Computed values

L1₁-ordered PtCu, neutral Pt-on-Cu antisite defect (Pt<sub>Cu</sub>), Pt-rich limit, 32-atom supercell
functional: r²SCAN
defect formation enthalpy ΔH<sub>f</sub>: -0.01 eV

TaNb<sub>2</sub>MoAs<sub>8</sub> in Cm, no. 8
functional: SCAN
DOS near E<sub>F</sub> (about ±0.4 eV): 0.269 states/eV per atom

PdNiGeSi in P2<sub>1</sub>/m, no. 11
functional: AM05
DOS near E<sub>F</sub> (about ±0.2 eV): 0.362 states/eV per atom

OsO2 in P42/mnm, Ta substituting for Os, 1 in 8
functional: revPBE
DOS near E<sub>F</sub> (about ±0.4 eV): 0.532 states/eV per atom

ordered Si<sub>0.5</sub>Ge<sub>0.1</sub>Sn<sub>0.4</sub> in R3m, no. 160, P atom occupying a Si lattice site (P<sub>Si</sub>) (site 4 of 5), P doping level: 20%
functional: r²SCAN
remark: doubtful
DOS near E<sub>F</sub> (about ±0.4 eV): 0.184 states/eV per atom

(110) Co<sub>3</sub>Pd surface in Pmmm, no. 47, film 8.3 angstroms in thickness
functional: GGA-PBE
total magnetic moment per atom: 1.42 Bohr magnetons per atom

cubic potassium hexafluorochromate(IV)
functional: PBE+U
highest spin moment of any atom: 2.054 Bohr magnetons

Heusler Co2MnSi in Fm-3m, (110) surface, 5.9 Å film
functional: GGA-PBEsol
vacuum work function: 4.85 eV

YSn3 in Pm-3m, (111) surface, 5.3 Å film
functional: GGA-PBE
remark: doubtful
DOS near E<sub>F</sub> (about ±0.2 eV): 0.504 states/eV per atom

indium gallium zinc oxide (InGaZnO<sub>4</sub>) in R3m, no. 160, (11-20) surface, film 8.4 angstroms in thickness
functional: GGA-PBE
IP: 6.09 eV

(11-20) SnGe<sub>4</sub>SeTe<sub>4</sub> surface in R3m, no. 160, film 4.2 angstroms in thickness
functional: GGA-PBEsol
electron affinity: 4.01 eV

MoFeCuMg in P4mm, no. 99
functional: GGA-PBEsol
DOS near E<sub>F</sub> (about ±0.2 eV): 0.667 states/eV per atom
average band velocity magnitude at E<sub>F</sub>: 3.377 10⁵ m/s
spin polarization near the Fermi level: -33.91 %
highest spin moment of any atom: 2.420 Bohr magnetons

RbAgHfTe3 in P21/m, (010) surface, 12.5 Å film
functional: PW91
electron affinity: 3.72 eV

(010) AlB<sub>3</sub>N<sub>2</sub>P<sub>2</sub> surface in Cm, no. 8, film 7.6 angstroms in thickness
functional: r²SCAN
E<sub>surf</sub>: 0.64 J m-2

(110) YScN<sub>2</sub> surface in P4/mmm, no. 123, film 9.5 angstroms in thickness
functional: GGA-PBE
IP: 3.15 eV

Ta4CN in P-3m1, Mo substituting for Ta (next to 3 C), 1 in 16
functional: GGA-PBEsol
substitutional energy: 0.83 eV

Ti<sub>2</sub>WMoAl<sub>12</sub> in I4/mmm, no. 139, neutral Mo-on-Ti antisite defect (Mo<sub>Ti</sub>), 32-atom supercell, referenced to the pure elements
functional: revPBE
remark: doubtful: it includes the strain energy of another functional's geometry
defect formation enthalpy ΔH<sub>f</sub>: 0.37 eV

ordered Hf<sub>0.5</sub>Ti<sub>0.5</sub>Si in Pmc2<sub>1</sub>, no. 26
functional: optB88-vdW
DOS near E<sub>F</sub> (about ±0.2 eV): 0.291 states/eV per atom

Sn2S3Se in Pmc21, sheet, 1 layer
functional: HSE06@PBE
remark: doubtful
IP: 6.92 eV

SiO2 in Pna21, (010) surface, 10.7 Å film
functional: GGA-PBE
average nearest-neighbor distance: 1.602 Å
slab thickness d between the centres of the outermost atoms: 9.806 Å
minimum atomic pair distance r<sub>min</sub>: 1.527 Å

TaW in Pm-3m, no. 221, neutral vacant Ta site (Va<sub>Ta</sub>), 32-site supercell
functional: GGA-PBE
DOS near E<sub>F</sub> (about ±0.4 eV): 0.769 states/eV per atom

Ga<sub>3</sub>Al<sub>3</sub>As<sub>2</sub>Sb<sub>4</sub> in P1, no. 1, Cd atom occupying an Al lattice site (Cd<sub>Al</sub>) (next to 2 As and 2 Sb), substitution level 1/6
functional: vdW-DF
remark: doubtful: it includes the strain energy of another functional's geometry
substitutional energy: 1.04 eV

MoReS<sub>2</sub>Se<sub>2</sub> in Cm, no. 8, sheet, N = 2 layers
functional: LDA
remark: doubtful
vacuum work function: 4.81 eV

Sr<sub>3</sub>HfTi<sub>2</sub>O<sub>9</sub> in P-3m1, no. 164
functional: SevenNet-l3i5 (machine-learned potential)
Hill-averaged shear modulus G<sub>H</sub>: 95.07 GPa
Young's modulus (Voigt–Reuss–Hill average): 238.7 GPa
c<sub>11</sub>: 287.6 GPa
c<sub>12</sub>: 100.1 GPa
c<sub>13</sub>: 103.4 GPa
c<sub>33</sub>: 273.8 GPa

(11-20) L11 PtPd surface, film 5.5 angstroms in thickness
functional: revPBE
vacuum work function: 5.11 eV

Mo4GaS8 in F-43m, (001) surface, 4.8 Å film
functional: GGA-PBEsol
vacuum work function: 4.79 eV

(11-20) LiCaGaAs<sub>2</sub> surface in P3m1, no. 156, film 4.2 angstroms in thickness
functional: LDA
remark: doubtful: it includes the strain energy of another functional's geometry
E<sub>surf</sub>: 0.72 J m-2

(11-20) CaCd<sub>2</sub>As<sub>2</sub> surface in P-3m1, no. 164, film 4.5 angstroms in thickness
functional: BLYP
electron affinity: 3.49 eV

Na<sub>2</sub>CuInP<sub>2</sub>, (001) film, about 7 Å thick, with mercury in place of the outermost sodium
functional: r²SCAN+D3(BJ)
vacuum work function: 5.09 eV

W<sub>2</sub>MoS<sub>6</sub>, neutral Mo-on-S antisite defect (Mo<sub>S</sub>) (next to 2 Mo and 1 W) in a sheet, 27-atom supercell, referenced to the pure elements
functional: GGA-PBEsol
defect formation enthalpy ΔH<sub>f</sub>: 5.85 eV

cubic zinc monosulfide, neutral interstitial H (H<sub>i</sub>), Zn-rich limit, 32-atom supercell
functional: GGA-PBE
remark: doubtful: it includes the strain energy of another functional's geometry
defect formation enthalpy ΔH<sub>f</sub>: 2.81 eV

ordered Ge<sub>1.5</sub>Si<sub>1.5</sub>N<sub>4</sub> in R-3m, no. 166
functional: GGA-PBE
E<sub>f</sub>: -0.32 eV per atom